First-principles data

Within r2SCAN+rVV10, Cu2PbSiS4 (space group Ama2, orthorhombic) is found to have a magnetization M of 0.00 μB per atom.